Calculated properties

formula & space group & method & longitudinal speed of sound [km/s] & transverse speed of sound [km/s] & Debye temperature [K] \\
\hline
PtTe & No. 166 & BEEF-vdW & 2.67 & 1.38 & 153 \\